Computed values

Formula & Symmetry & System & Method & Remark & Result \\
\hline
HfVMn4 & F-43m & Ta substituting for Hf, 1 in 4 & DFT (PBEsol) & - & energy of substitution -0.02 eV \\
Bi$_{2}$HfSb & Cmc2$_{1}$ & - & DFT (PBEsol) & - & density of states N(E) averaged over approximately E$_{F}$ ± 0.4 eV 0.498 states/eV per atom; G$_{H}$ 37.93 GPa; Young's modulus (Voigt–Reuss–Hill average) 97.28 GPa; maximum phonon frequency at Γ (simulation cell) 150.9 cm^-1; excess enthalpy over a mechanical mixture of Cmcm HfBi$_{3}$ and Cmcm HfSb$_{3}$ -0.279 meV/atom; ν$_{H}$ 0.282 \\
HgSn$_{2}$Pb$_{3}$Te$_{6}$ & P$\bar{1}$ & substitutional Bi on the Te site (next to 3 Pb and 3 Sn), 1 in 18 & BEEF-vdW & - & density of states N(E) averaged over approximately E$_{F}$ ± 0.4 eV 0.321 states/eV per atom \\
ZrAuGa & F-43m & (110) surface, 4.4 Å film & HISS+SOC & - & E$_{vac}$ − E$_{CBM}$ 3.84 eV \\
alpha-CaF$_{2}$ & - & substitutional Mg on the Ca site, 1 in 16 & DFT (r2SCAN) & - & cell parameter a 5.410 Å; ⟨d⟩ from the doped site to its 8 NNs 2.228 Å; relative variation of the volume per atom -1.626 % \\
ordered Mo$_{0.25}$W$_{0.75}$O$_{3}$ & Cm & - & rev-vdW-DF2 & - & ΔE$_{f}$ -2.18 eV atom⁻¹ \\
CaMg2Zn9 & C2/m & - & PET-MAD-S 1.6 (machine-learned potential) & - & lowest zone-center optical phonon frequency (negative if imaginary) 74.75 cm^-1 \\
AlIn$_{4}$AgSe$_{8}$ & P$\bar{4}$2m & neutral H interstitial, 28-atom cell, from the pure elements & hybrid DFT (HSE06) & doubtful: it includes the strain energy of another functional's geometry & formation energy 1.35 eV \\
Al$_{4}$CoRu$_{3}$ & I4/mmm & (100)-oriented surface, 4.2 Å film & DFT (PBEsol) & - & work function 4.71 eV \\
MoCaSiO$_{5}$ & C2/c & substitutional Bi on the Si site, 1 in 4 & SCAN+rVV10 & - & total spin magnetic moment of the cell 7 μB; maximum local spin moment 1.592 μB \\
VZrSb & I4/mmm & (100)-oriented surface, 8.0 Å film & r2SCAN+D3(BJ)-ATM & - & surface energy 1.85 J m-2 \\
La$_{3}$PSe$_{2}$ & Immm & - & DFT (PBEsol) & - & lowest zone-center optical phonon frequency (negative if imaginary) 76.49 cm^-1 \\
MnFe2Ni & P-6m2 & (11-20) surface, 4.9 Å film & PBEsol+DMFT & - & theoretical energy gap 0.00 eV \\
Au4In & C2/m & - & r2SCAN+D3(BJ)-ATM & - & density of states N(E) averaged over approximately E$_{F}$ ± 0.4 eV 0.277 states/eV per atom \\
MoTa$_{4}$ & - & slab cut parallel to the (100) plane, about 11 Å thick ({210} on the underlying cubic axes), with Zr for the outermost Ta & DFT (r2SCAN) & - & density of states N(E) averaged over approximately E$_{F}$ ± 0.2 eV 1.099 states/eV per atom \\
SnCa$_{3}$ & P6$_{3}$/mmc & - & r2SCAN-L & - & density of states N(E) averaged over approximately E$_{F}$ ± 0.2 eV 0.328 states/eV per atom \\
NiPd$_{3}$Si$_{4}$ & Pm & substitutional Ge on the Si site (site 2 of 4), 1 in 16 & optB86b-vdW & - & density of states N(E) averaged over approximately E$_{F}$ ± 0.4 eV 0.298 states/eV per atom \\
TiZr$_{2}$S$_{6}$ & - & neutral Zr vacancy in a sheet, 27-atom cell & hybrid DFT (HSE06) & doubtful & E$_{vac}$ − E$_{VBM}$ 7.07 eV \\
SnFBr & P21/m & sheet, 3 layers & r2SCAN+rVV10 & doubtful: the cells may differ in a second way, such as a distortion that only some of them made, so their differences needn't come from the stated change & E$_{vac}$ − E$_{VBM}$ 5.82 eV \\
Ti$_{2}$Se$_{3}$ & P2$_{1}$/m & neutral Ti vacancy (site 2 of 2), 30-atom cell, Se-rich & hybrid DFT (HSE06) & doubtful: it includes the strain energy of another functional's geometry & formation energy -0.75 eV \\
YSeF & P4/nmm & (100) surface, 11.5 Å film & hybrid DFT (HSE06) & - & theoretical minimum direct band gap 2.412 eV \\
Hf$_{3}$SrN$_{4}$ & P6$_{3}$/mmc & neutral Sr self-interstitial, 48-atom cell & optPBE-vdW & - & density of states N(E) averaged over approximately E$_{F}$ ± 0.4 eV 0.227 states/eV per atom \\
Hg$_{4}$CdZn$_{2}$STe$_{6}$ & Cm & - & optPBE-vdW & doubtful: it includes the strain energy of another functional's geometry & excess enthalpy over a mechanical mixture of Cm Cd$_{3}$Hg$_{4}$STe$_{6}$ and Cm Zn$_{3}$Hg$_{4}$STe$_{6}$ 4.905 meV/atom \\
BaScAu & P4/nmm & - & DFT (r2SCAN) & - & V/N 30.1 A^3/atom \\
ordered Mg$_{0.5}$Zn$_{0.5}$S$_{0.75}$Se$_{0.25}$ & R3m & - & optB88-vdW & - & theoretical largest energy gap near the Fermi level 1.897 eV; theoretical highest occupied to lowest unoccupied eigenvalue gap 1.897 eV \\
Ni$_{3}$Co$_{3}$Fe$_{2}$B$_{4}$ & Amm2 & - & DFT (PBEsol) & - & net spin moment 0.56 μB per atom \\
FeRuZrSc & F$\bar{4}$3m & (110)-oriented surface, 4.5 Å film & DFT (PBEsol) & - & mean NN distance 2.554 Å; slab thickness between the outermost nuclei 2.692 Å; shortest interatomic distance d$_{min}$ 2.528 Å \\
Os$_{2}$RuP$_{12}$ & P$\bar{1}$ & - & MGGAC & - & electron effective mass m* 0.54 mₑ \\
RuMo$_{2}$V$_{3}$ & Cmmm & (010)-oriented surface, 6.4 Å film & r2SCAN+D3(BJ)-ATM & - & surface energy 3.25 J m-2 \\
MgAl2S2Se2 & P1 & - & DFT (PBEsol) & - & electron effective mass m* 0.33 mₑ \\
GaZnAu$_{2}$Sr & I$\bar{4}$m2 & (100)-oriented surface, 6.4 Å film & hybrid DFT (HSE06) & doubtful: it includes the strain energy of another functional's geometry & surface energy 0.81 J m-2 \\
VOF$_{2}$ & Imm2 & 2D slab, 1 layer & LDA+U & - & E$_{vac}$ − E$_{CBM}$ 5.83 eV \\